DFT results

| Compound | System | Theory | Remark | Result |
|---|---|---|---|---|
| aqueous cleavage of the Si-O bond of Si(OH)3-OPO(OH)2 (a cluster model of phosphosilicate glass) by water (helped by H3PO4) | associative pathway, 3 additional explicit waters, etchant concentration 1 mol/L | PBE0-D3(BJ)/SMD//B3LYP-D4 | this method missed its lab check | G(reactant complex) − G(separated reactants) at 25 °C -25.2 kJ mol⁻¹; G(TS1) − G(separated reactants) for Si–O formation at 25 °C 28.7 kJ mol⁻¹; ΔG(INT1, adduct) at 25 °C relative to separated reactants 14.5 kJ mol⁻¹; free energy of intermediate 2 (an adduct) with respect to the isolated reactants at 25 °C 21.5 kJ mol⁻¹; ΔG(TS3, Si–O cleavage) vs. separated reactants at 25 °C 25.6 kJ mol⁻¹; Gibbs free energy change from the separated reactants to the product complex at 25 °C -12.2 kJ mol⁻¹ |
| aqueous Si-O scission with H$_{2}$O$_{2}$ as the etching species (no O-O cleavage, Si(OH)$_{3}$-OSi(OH)$_{3}$ cluster for SiO$_{2}$) | associative pathway, 3 additional explicit waters, etchant concentration 1 mol/L | r2SCAN-D4/SMD//B3LYP-D4 | this method missed its lab check | G(reactant complex) − G(separated reactants) at 25 °C 0.3 kJ mol⁻¹; Gibbs energy of activation for TS1 measured from the separated reactants (Si-O formation and H transfer, 25 °C) 56.7 kJ mol⁻¹; ΔG(INT1, adduct) at 25 °C relative to separated reactants 52.3 kJ mol⁻¹; Gibbs free energy change from the isolated reactants to the second transition state (hydrogen transfer) at 25 °C 59.6 kJ mol⁻¹; free energy of intermediate 2 (an adduct) with respect to the isolated reactants at 25 °C 64.1 kJ mol⁻¹; ΔG(TS3, Si–O cleavage) vs. separated reactants at 25 °C 68.7 kJ mol⁻¹ |
| aqueous cleavage of the Si-O bond of SiH2(OSiH3)-OSiH3 (a cluster model of hydrogen silsesquioxane) by acid hydrolysis with H3O⁺ | associative pathway, 3 additional explicit waters, etchant concentration 1 mol/L | ωB97M-V/SMD//B3LYP-D4 | this method missed its lab check; probably too high, as the hydronium must stay beside the bond | G(reactant complex) − G(separated reactants) at 25 °C 42.2 kJ mol⁻¹; Gibbs energy of activation for TS1 measured from the separated reactants (Si-O formation and H transfer, 25 °C) 80.2 kJ mol⁻¹; relative Gibbs energy of the intermediate adduct (25 °C, separated reactants taken as zero) 68.7 kJ mol⁻¹; relative Gibbs energy of TS2 (Si-O cleavage and H transfer, 25 °C, separated reactants = 0) 81.5 kJ mol⁻¹; Gibbs free energy change from the separated reactants to the product complex at 25 °C 53.3 kJ mol⁻¹ |
| aqueous cleavage of the Si-B bond of Si(OH)3-BH3⁻ (a cluster model of boron-doped silicon) by OH⁻ | microsolvated by 3 additional H2O, c(etchant) = 1 mol/L, dissociative path | LC-ωPBE-D3(BJ)/SMD//B3LYP-D4 | this method missed its lab check; continuum solvation is poor at so high a charge | G(reactant complex) − G(separated reactants) at 25 °C 16.5 kJ mol⁻¹; Gibbs energy of the first transition state relative to the separated reactants (Si-B breaks and 2 H transfers, 25 °C) 138.6 kJ/mol; relative Gibbs free energy of the intermediate at 25 °C (bond broken and not replaced, separated reactants = 0) 42.6 kJ mol⁻¹; relative free energy of TS2 at 25 °C (Si-O bond formation, separated reactants taken as zero) 74.9 kJ mol⁻¹; Gibbs free energy change from the separated reactants to the product complex at 25 °C -91.5 kJ mol⁻¹ |
| aqueous-phase Ge–H bond breaking by F⁻ attack on a Ge(GeH$_{3}$)$_{2}$F–H cluster representing germanium | associative pathway, 3 additional explicit waters, etchant concentration 1 mol/L | r2SCAN-D4/SMD//B3LYP-D4 | this method missed its lab check | G(reactant complex) − G(separated reactants) at 25 °C 31.3 kJ mol⁻¹; relative Gibbs energy of the intermediate adduct (25 °C, separated reactants taken as zero) 19.4 kJ mol⁻¹; relative Gibbs energy of TS2 (Ge-H cleavage and H transfer, 25 °C, separated reactants = 0) 135.0 kJ mol⁻¹ |
| cleavage of the Si–C bond in Si(OH)$_{3}$-CH$_{2}$SiH$_{3}$ (model cluster for SiC or SiCO) by aqueous HF$_{2}$⁻ | associative pathway, 6 additional explicit waters, etchant concentration 1 mol/L | r2SCAN-D4/SMD//B3LYP-D4 | this method missed its lab check | G(reactant complex) − G(separated reactants) at 25 °C 3.9 kJ mol⁻¹; G(TS1) − G(separated reactants) for Si–F formation at 25 °C 62.0 kJ mol⁻¹; relative Gibbs energy of the intermediate adduct (25 °C, separated reactants taken as zero) 43.7 kJ mol⁻¹; G$_{rel}$ of TS2 (Si–C scission + 3 H transfers, 25 °C, zero at isolated reactants) 139.6 kJ mol⁻¹; Gibbs free energy change from the separated reactants to the product complex at 25 °C -85.1 kJ mol⁻¹ |
| acid hydrolysis of the In–As bond in the InAs cluster model In(OH)$_{2}$(H$_{2}$O)-AsH$_{2}$ by aqueous H$_{3}$O⁺ | reactants plus 3 explicit H2O, etchant conc. 1 M, hydrolysis route | ωB97M-V/SMD//B3LYP-D4 | this method missed its lab check; includes the metal's uptake of water; the metal may hold too few waters | G(reactant complex) − G(separated reactants) at 25 °C -40.6 kJ mol⁻¹; Gibbs energy of the first transition state relative to the separated reactants (3 H transfers, 25 °C) 65.1 kJ/mol; Gibbs energy of the reaction intermediate referenced to the infinitely separated reactants (bond still intact, nothing newly coordinated to the metal except water, 25 °C) 7.3 kJ mol⁻¹; Gibbs free energy of TS2 (In–As bond cleavage) relative to the separated reactants at 25 °C 21.5 kJ mol⁻¹; Gibbs free energy change from the separated reactants to the product complex at 25 °C 13.1 kJ mol⁻¹ |
| aqueous cleavage of the Si-Cl bond of Si(OSiH3)(OH)2-Cl (a cluster model of SiO2 with leftover Cl) by F⁻ | associative pathway, 3 additional explicit waters, etchant concentration 1 mol/L | PBE0-D3(BJ)/SMD//B3LYP-D4 | this method missed its lab check | G(reactant complex) − G(separated reactants) at 25 °C 2.0 kJ mol⁻¹; G(TS1) − G(separated reactants) for Si–F formation at 25 °C 30.6 kJ mol⁻¹; relative Gibbs energy of the intermediate adduct (25 °C, separated reactants taken as zero) -1.8 kJ mol⁻¹; Gibbs free energy of TS2 (Si–Cl bond cleavage) relative to the separated reactants at 25 °C -0.4 kJ mol⁻¹; Gibbs free energy change from the separated reactants to the product complex at 25 °C -67.3 kJ mol⁻¹ |
| hydrolytic cleavage of the silicon–nitrogen bond of the SiCN model compound Si(NH$_{2}$)$_{3}$-NHSi(CH$_{3}$)$_{3}$ by H2O in an aqueous medium | pure water, 3 explicit water molecules added, via the associative pathway | ωB97M-V/C-PCM//B3LYP-D4 | this method missed its lab check | G(reactant complex) − G(separated reactants) at 25 °C 21.6 kJ mol⁻¹; G(TS1) − G(separated reactants) for Si–O formation at 25 °C 86.4 kJ mol⁻¹; ΔG(INT1, adduct) at 25 °C relative to separated reactants 9.2 kJ mol⁻¹; Gibbs free energy change from the isolated reactants to the second transition state (hydrogen transfer) at 25 °C 44.8 kJ mol⁻¹; free energy of intermediate 2 (an adduct) with respect to the isolated reactants at 25 °C 41.6 kJ mol⁻¹; ΔG(separated reactants → H-transfer TS3) at 25 °C 39.6 kJ mol⁻¹ |
| HF$_{2}$⁻-mediated Sn–O bond breaking with NH$_{4}$⁺ participation in the SnO$_{2}$ model compound Sn(OH)$_{3}$-OSn(OH)$_{3}$ in water | 3 additional explicit water molecules, 1 M preassociated etchant, incoming ligand binds to the metal first | LC-ωPBE-D3(BJ)/SMD//B3LYP-D4 | this method missed its lab check; includes the metal's uptake of water; the metal may hold too few waters; forms with a further bridge, which can be much lower, were left out | G(reactant complex) − G(separated reactants) at 25 °C -54.1 kJ mol⁻¹; Gibbs energy of activation for TS1 measured from the separated reactants (Sn-F formation and H transfer, 25 °C) -32.1 kJ mol⁻¹; ΔG for forming the first intermediate, with the bond unbroken and a new non-water ligand on the metal, from the separate reactants at 25 °C -97.5 kJ mol⁻¹; Gibbs free energy change from the free reactants to the second transition state (formation of the Sn–F bond and 2 hydrogen transfers) at 25 °C -50.2 kJ mol⁻¹; G$_{rel}$ of intermediate 2 after coordination of a new non-water ligand to the metal and before bond cleavage (25 °C, reference: separated reactants) -120.4 kJ mol⁻¹; ΔG(TS3, Sn–O cleavage) vs. separated reactants at 25 °C -66.0 kJ mol⁻¹ |
| the aqueous cleavage of the Ga-O bond of Ga(OH)2(H2O)-OSi(OH)3 (a cluster model of a silicate of Ga) by HF with H3O⁺ | 3 further explicit waters, etchant at 1 mol/L, its parts already together, a path on which the metal first binds the new group | PBE0-D3(BJ)/SMD//B3LYP-D4 | this method missed its lab check; includes the metal's uptake of water; the metal may hold too few waters; forms with a further bridge, which can be much lower, were left out | G(reactant complex) − G(separated reactants) at 25 °C -31.9 kJ mol⁻¹; Gibbs energy of activation for TS1 measured from the separated reactants (Ga-F formation and H transfer, 25 °C) -7.3 kJ mol⁻¹; ΔG for forming the first intermediate, with the bond unbroken and a new non-water ligand on the metal, from the separate reactants at 25 °C -52.8 kJ mol⁻¹; Gibbs free energy change from the isolated reactants to the second transition state (hydrogen transfer) at 25 °C -16.5 kJ mol⁻¹; G$_{rel}$ of intermediate 2 after coordination of a new non-water ligand to the metal and before bond cleavage (25 °C, reference: separated reactants) -25.0 kJ mol⁻¹; ΔG(TS3, Ga–O cleavage) vs. separated reactants at 25 °C -19.8 kJ mol⁻¹ |
| aqueous cleavage of the Si-C bond of Si(OH)3-CH2SiH3 (a cluster model of SiC or SiCO) by HF with H3O⁺ | 3 further explicit waters, etchant at 1 mol/L, its parts already together, dissociative path | ωB97M-V/C-PCM//B3LYP-D4 | this method missed its lab check | G(reactant complex) − G(separated reactants) at 25 °C 27.7 kJ mol⁻¹; Gibbs energy at 25 °C of the hydrogen-transfer transition state TS1 with respect to the infinitely separated reactants 151.6 kJ mol⁻¹; free energy ΔG of the first reaction intermediate (scissile bond intact) relative to the separate reactants at 25 °C 130.3 kJ mol⁻¹; free energy of INT2 (bond broken, no replacement group bound) with respect to the isolated reactants at 25 °C 107.1 kJ mol⁻¹; Gibbs free energy change from the separated reactants to the product complex at 25 °C -80.7 kJ mol⁻¹ |
| HBr-mediated Ga–As bond scission in the GaAs model cluster Ga(OH)$_{2}$(H$_{2}$O)-AsH$_{2}$ in water | 3 additional explicit water molecules, 1 M preassociated etchant, incoming ligand binds to the metal first | DLPNO-CCSD(T)/CBS//B3LYP-D4 plus ωB97M-V/SMD solvation | this method missed its lab check; includes the metal's uptake of water; the metal may hold too few waters | G(reactant complex) − G(separated reactants) at 25 °C -25.7 kJ mol⁻¹; G(TS1) − G(separated reactants) for Ga–Br formation at 25 °C -8.5 kJ mol⁻¹; ΔG for forming the first intermediate, with the bond unbroken and a new non-water ligand on the metal, from the separate reactants at 25 °C -46.3 kJ mol⁻¹; Gibbs free energy change from the isolated reactants to the second transition state (hydrogen transfer) at 25 °C 38.5 kJ mol⁻¹; G$_{rel}$ of intermediate 2 after coordination of a new non-water ligand to the metal and before bond cleavage (25 °C, reference: separated reactants) -6.9 kJ mol⁻¹; Gibbs free energy change from the separated reactants to the product complex at 25 °C -28.5 kJ mol⁻¹ |
| GeH$_{2}$(GeH$_{3}$)–OH + H$_{3}$PO$_{4}$ reaction in water (Ge–O cleavage, cluster model of Ge) | associative pathway, 3 additional explicit waters, etchant concentration 1 mol/L | PBE0-D3(BJ)/SMD//B3LYP-D4 | this method missed its lab check | G(reactant complex) − G(separated reactants) at 25 °C 13.8 kJ mol⁻¹; Gibbs energy of activation for TS1 measured from the separated reactants (Ge-O formation and H transfer, 25 °C) 46.3 kJ mol⁻¹; relative Gibbs energy of the intermediate adduct (25 °C, separated reactants taken as zero) 13.0 kJ mol⁻¹; Gibbs free energy change from the separated reactants to the product complex at 25 °C -5.6 kJ mol⁻¹ |
| the aqueous cleavage of the Si-O bond of SiH2(SiH3)-OH (a cluster model of silicon) by H3PO4 | 3 further explicit waters, etchant at 1 mol/L, associative path | PBE0-D3(BJ)/SMD//B3LYP-D4 | this method missed its lab check | G(reactant complex) − G(separated reactants) at 25 °C 11.9 kJ mol⁻¹; Gibbs energy of activation for TS1 measured from the separated reactants (Si-O formation and H transfer, 25 °C) 50.3 kJ mol⁻¹; Gibbs free energy change from the separated reactants to the product complex at 25 °C 2.2 kJ mol⁻¹ |
| the aqueous cleavage of the Si-N bond of Si(OH)3-NHBH2 (a cluster model of SiBN) by F⁻ | 3 further explicit waters, etchant at 1 mol/L, associative path | ωB97M-V/SMD//B3LYP-D4 | this method missed its lab check | G(reactant complex) − G(separated reactants) at 25 °C 10.5 kJ mol⁻¹; G(TS1) − G(separated reactants) for Si–F formation at 25 °C 37.1 kJ mol⁻¹; relative Gibbs energy of the intermediate adduct (25 °C, separated reactants taken as zero) 29.3 kJ mol⁻¹; relative Gibbs energy of TS2 (Si-N cleavage and H transfer, 25 °C, separated reactants = 0) 95.2 kJ mol⁻¹; Gibbs free energy change from the separated reactants to the product complex at 25 °C -16.8 kJ mol⁻¹ |
| aqueous cleavage of the Si-O bond of Si(OH)3-OCH3 (a cluster model of deposited SiO2) by OH⁻ | associative pathway, 3 additional explicit waters, etchant concentration 1 mol/L | r2SCAN-D4/SMD//B3LYP-D4 | this method missed its lab check | G(reactant complex) − G(separated reactants) at 25 °C -15.8 kJ mol⁻¹; G(TS1) − G(separated reactants) for Si–O formation at 25 °C 32.4 kJ mol⁻¹; relative Gibbs energy of the intermediate adduct (25 °C, separated reactants taken as zero) 6.4 kJ mol⁻¹; Gibbs free energy of TS2 (Si–O bond cleavage) relative to the separated reactants at 25 °C 23.8 kJ mol⁻¹; Gibbs free energy change from the separated reactants to the product complex at 25 °C -18.5 kJ mol⁻¹ |
| hydrolytic cleavage of the silicon–carbon bond in Si(CH$_{2}$SiH$_{3}$)(OH)$_{2}$-CH$_{2}$SiH$_{3}$ (a molecular model for SiC or SiCO) by liquid water | pure water, 3 explicit water molecules added, direct reaction, no adduct formed | DLPNO-CCSD(T)/CBS//B3LYP-D4 plus ωB97M-V/SMD solvation | this method missed its lab check | G(reactant complex) − G(separated reactants) at 25 °C 12.8 kJ mol⁻¹; Gibbs energy of the transition state relative to the separated reactants (Si-O forms, Si-C breaks and 4 H transfers, 25 °C) 199.4 kJ/mol; Gibbs free energy change from the separated reactants to the product complex at 25 °C -66.5 kJ mol⁻¹ |
| the aqueous cleavage of the Si-N bond of Si(OSiH3)2(NH2)-NHSiH3 (a cluster model of silicon oxynitride) by acid hydrolysis with H3O⁺ | 3 further explicit waters, etchant at 1 mol/L, associative path | ωB97M-V/SMD//B3LYP-D4 | this method missed its lab check | G(reactant complex) − G(separated reactants) at 25 °C 1.3 kJ mol⁻¹; G(TS1) − G(separated reactants) for Si–O formation at 25 °C 23.7 kJ mol⁻¹; ΔG(INT1, adduct) at 25 °C relative to separated reactants 2.3 kJ mol⁻¹; free energy of intermediate 2 (an adduct) with respect to the isolated reactants at 25 °C 15.7 kJ mol⁻¹; ΔG(separated reactants → H-transfer TS3) at 25 °C 18.4 kJ mol⁻¹; G(INT3, adduct) − G(separated reactants) at 25 °C -25.8 kJ mol⁻¹ |
| aqueous oxidation of the Si-B bond of SiH2(OH)-BH3⁻ (a cluster model of boron-doped silicon) by H2O2 | microsolvated by 3 additional waters, 1 mol/L etchant, concerted oxidation | r2SCAN-D4/SMD//B3LYP-D4 | this method missed its lab check | G(reactant complex) − G(separated reactants) at 25 °C 14.7 kJ mol⁻¹; Gibbs energy of the transition state relative to the separated reactants (Si-O forms, B-O forms, Si-B breaks, O-O breaks and H transfer, 25 °C) 76.3 kJ/mol; Gibbs free energy change from the separated reactants to the product complex at 25 °C -463.9 kJ mol⁻¹ |
| HF-mediated Ga–N bond scission in the GaN model cluster GaCl$_{2}$(H$_{2}$O)-NH$_{2}$ in water | explicit solvation by 3 further H2O, 1 mol dm⁻³ etchant, mechanism in which the metal first coordinates the new ligand | ωB97M-V/C-PCM//B3LYP-D4 | this method missed its lab check; includes the metal's uptake of water; the metal may hold too few waters | G(reactant complex) − G(separated reactants) at 25 °C 11.7 kJ mol⁻¹; Gibbs energy of activation for TS1 measured from the separated reactants (Ga-F formation and H transfer, 25 °C) 34.2 kJ mol⁻¹; Gibbs energy with respect to the infinitely separated reactants of the intermediate with the bond intact and a new group other than water coordinated to the metal at 25 °C -2.7 kJ mol⁻¹; relative Gibbs energy of TS2 (Ga-N cleavage and H transfer, 25 °C, separated reactants = 0) 45.8 kJ mol⁻¹; Gibbs free energy change from the separated reactants to the product complex at 25 °C -16.2 kJ mol⁻¹ |
| the aqueous cleavage of the Si-C bond of Si(OH)F2-CH3 (a cluster model of a low-k organosilicate) by HF | 3 further explicit waters, etchant at 1 mol/L, associative path | DLPNO-CCSD(T)/CBS//B3LYP-D4 plus ωB97M-V/SMD solvation | this method missed its lab check | G(reactant complex) − G(separated reactants) at 25 °C 27.2 kJ mol⁻¹; G(TS1) − ΣG(isolated reactants) at 25 °C (Si–F bond formation and 2 H transfers) 62.7 kJ mol⁻¹; relative Gibbs energy of the intermediate adduct (25 °C, separated reactants taken as zero) 26.1 kJ mol⁻¹; G$_{rel}$ of TS2 (Si–C scission + 2 H transfers, 25 °C, zero at isolated reactants) 156.2 kJ mol⁻¹; Gibbs free energy change from the separated reactants to the product complex at 25 °C -56.8 kJ mol⁻¹ |
| aqueous Ge(SiH$_{3}$)(OH)$_{2}$-SiH$_{3}$ + H$_{2}$F$_{3}$⁻ reaction (Ge–Si cleavage, SiGe cluster model) | with 3 extra water molecules treated explicitly, 1 mol L⁻¹ etchant, direct pathway involving no adduct | ωB97M-V/C-PCM//B3LYP-D4 | this method missed its lab check | G(reactant complex) − G(separated reactants) at 25 °C 19.3 kJ mol⁻¹; G(TS1) − G(separated reactants) at 25 °C (forming Ge–F and breaking Ge–Si with H transfer) 142.5 kJ mol⁻¹; Gibbs free energy of the intermediate (bond cleaved, new group on the central atom) relative to the separated reactants at 25 °C 140.1 kJ mol⁻¹; free energy of the second transition state (2 hydrogen transfers) with respect to the isolated reactants at 25 °C 138.5 kJ mol⁻¹; Gibbs free energy change from the separated reactants to the product complex at 25 °C -16.9 kJ mol⁻¹ |
| the aqueous cleavage of the Si-Cl bond of SiH(SiH3)2-Cl (a cluster model of silicon after a halogen's etch) by water (helped by HF) | 3 further explicit waters, etchant at 1 mol/L, associative path | DLPNO-CCSD(T)/CBS//B3LYP-D4 plus ωB97M-V/SMD solvation | this method missed its lab check | G(reactant complex) − G(separated reactants) at 25 °C 37.1 kJ mol⁻¹; relative Gibbs energy of the intermediate adduct (25 °C, separated reactants taken as zero) 38.9 kJ mol⁻¹; Gibbs energy change from the separated reactants to transition state 2 (Si–Cl bond scission accompanied by 3 hydrogen transfers) at 25 °C 48.9 kJ mol⁻¹; Gibbs free energy change from the separated reactants to the product complex at 25 °C 28.8 kJ mol⁻¹ |
| aqueous Si–O hydrolysis (cluster: SiF$_{3}$-OSi(OH)$_{3}$, model for: SiO$_{2}$, reagent: H2O, assisting species: NH$_{3}$) | associative pathway, 3 additional explicit waters, etchant concentration 1 mol/L | PBE0-D3(BJ)/SMD//B3LYP-D4 | this method missed its lab check | G(reactant complex) − G(separated reactants) at 25 °C -3.8 kJ mol⁻¹; G(TS1) − G(separated reactants) for Si–O formation at 25 °C 11.5 kJ mol⁻¹; ΔG(INT1, adduct) at 25 °C relative to separated reactants 3.1 kJ mol⁻¹; free energy of the second transition state (2 hydrogen transfers) with respect to the isolated reactants at 25 °C 2.3 kJ mol⁻¹; free energy of intermediate 2 (an adduct) with respect to the isolated reactants at 25 °C -48.7 kJ mol⁻¹; Gibbs energy ΔG of transition state 3 (silicon–oxygen bond formation) at 25 °C with respect to the reactants at infinite separation -11.0 kJ mol⁻¹ |
| aqueous-phase oxidation of SiH$_{2}$(OH)-SiF$_{3}$ (a model cluster for silicon) by HO$_{2}$⁻ at the Si-Si bond | 3 more waters included explicitly, 1 mol dm⁻³ etchant, oxidation proceeds stepwise | ωB97M-V/SMD//B3LYP-D4 | this method missed its lab check | G(reactant complex) − G(separated reactants) at 25 °C -23.4 kJ mol⁻¹; G(TS1) − ΣG(isolated reactants) at 25 °C (Si–O bond formation and 3 H transfers) -3.8 kJ mol⁻¹; Gibbs energy change on forming the intermediate (bond not yet broken) from the isolated reactants at 25 °C -63.7 kJ mol⁻¹; Gibbs energy at 25 °C of the 2nd TS (forming bond Si–O, breaking bonds Si–Si and O–O, 3 hydrogen transfers) minus that of the separated reactants -26.2 kJ mol⁻¹; Gibbs free energy change from the separated reactants to the product complex at 25 °C -649.4 kJ mol⁻¹ |
| hydrolytic cleavage of the titanium–oxygen bond of the TiO$_{2}$ model compound Ti(OH)$_{2}$F-OTi(OH)$_{3}$ by H2O in an aqueous medium | extra explicit H2O: 3, medium: pure water, reaction: hydrolysis | ωB97M-V/C-PCM//B3LYP-D4 | this method missed its lab check; includes the metal's uptake of water; the metal may hold too few waters; forms with a further bridge, which can be much lower, were left out | G(reactant complex) − G(separated reactants) at 25 °C -6.6 kJ mol⁻¹; ΔG$_{TS}$ relative to the free reactants for Ti–O bond scission at 25 °C 36.6 kJ mol⁻¹; Gibbs free energy change from the separated reactants to the product complex at 25 °C 36.4 kJ mol⁻¹ |
| Si–C bond cleavage in the SiC or SiCO cluster model SiF$_{3}$-CH(SiH$_{3}$)$_{2}$ by F⁻ in aqueous solution | associative pathway, 3 additional explicit waters, etchant concentration 1 mol/L | LC-ωPBE-D3(BJ)/SMD//B3LYP-D4 | this method missed its lab check | G(reactant complex) − G(separated reactants) at 25 °C 36.5 kJ mol⁻¹; Gibbs energy of the first transition state relative to the separated reactants (Si-F forms and Si-O forms, 25 °C) 86.0 kJ/mol; relative Gibbs energy of the intermediate adduct (25 °C, separated reactants taken as zero) 9.1 kJ mol⁻¹; relative free energy of TS2 at 25 °C (Si-C cleavage and H transfer, separated reactants taken as zero) 111.7 kJ mol⁻¹; Gibbs free energy change from the separated reactants to the product complex at 25 °C -86.4 kJ mol⁻¹ |
| neutral hydrolysis of the Si–N bond in SiH(NH$_{2}$)$_{2}$-NHSiH$_{3}$ (a cluster model of H-rich nitride or polysilazane) in aqueous solution | pure water, 3 explicit water molecules added, via the associative pathway | ωB97M-V/SMD//B3LYP-D4 | this method missed its lab check | G(reactant complex) − G(separated reactants) at 25 °C 13.9 kJ mol⁻¹; G(TS1) − G(separated reactants) for Si–O formation at 25 °C 74.8 kJ mol⁻¹; ΔG(INT1, adduct) at 25 °C relative to separated reactants -13.9 kJ mol⁻¹; Gibbs free energy change from the isolated reactants to the second transition state (hydrogen transfer) at 25 °C 24.0 kJ mol⁻¹; free energy of intermediate 2 (an adduct) with respect to the isolated reactants at 25 °C 23.2 kJ mol⁻¹; G(INT3, adduct) − G(separated reactants) at 25 °C 9.2 kJ mol⁻¹ |
| the aqueous cleavage of the Ge-O bond of Ge(OH)3-OSi(OH)3 (a cluster model of SiGe's oxide) by H3PO4 | 3 further explicit waters, etchant at 1 mol/L, associative path | ωB97M-V/SMD//B3LYP-D4 | this method missed its lab check | G(reactant complex) − G(separated reactants) at 25 °C 0.7 kJ mol⁻¹; G(TS1) − G(separated reactants) for Ge–O formation at 25 °C 33.5 kJ mol⁻¹; ΔG(INT1, adduct) at 25 °C relative to separated reactants 15.4 kJ mol⁻¹; Gibbs free energy change from the isolated reactants to the second transition state (hydrogen transfer) at 25 °C 40.9 kJ mol⁻¹; free energy of intermediate 2 (an adduct) with respect to the isolated reactants at 25 °C 36.1 kJ mol⁻¹; ΔG(TS3, Ge–O cleavage) vs. separated reactants at 25 °C 37.7 kJ mol⁻¹ |
| cleavage of the Si–C bond in Si(CH$_{2}$SiH$_{3}$)$_{2}$(OH)-CH$_{2}$SiH$_{3}$ (model cluster for SiC or SiCO) by aqueous HF$_{2}$⁻ | associative pathway, 3 additional explicit waters, etchant concentration 1 mol/L | LC-ωPBE-D3(BJ)/SMD//B3LYP-D4 | this method missed its lab check | G(reactant complex) − G(separated reactants) at 25 °C 21.8 kJ mol⁻¹; G(TS1) − G(separated reactants) for Si–F formation at 25 °C 85.1 kJ mol⁻¹; relative Gibbs energy of the intermediate adduct (25 °C, separated reactants taken as zero) 67.6 kJ mol⁻¹; relative free energy of TS2 at 25 °C (Si-C cleavage and H transfer, separated reactants taken as zero) 172.2 kJ mol⁻¹; Gibbs free energy change from the separated reactants to the product complex at 25 °C -65.8 kJ mol⁻¹ |
| reaction of F⁻ with the Si(SiH$_{3}$)$_{3}$–Br cluster model of halogen-etched Si that breaks the Si–Br bond in water | associative pathway, 3 additional explicit waters, etchant concentration 1 mol/L | LC-ωPBE-D3(BJ)/SMD//B3LYP-D4 | this method missed its lab check | G(reactant complex) − G(separated reactants) at 25 °C 55.0 kJ mol⁻¹; relative Gibbs energy of the intermediate adduct (25 °C, separated reactants taken as zero) -25.0 kJ mol⁻¹; Gibbs free energy change from the separated reactants to the product complex at 25 °C -30.3 kJ mol⁻¹ |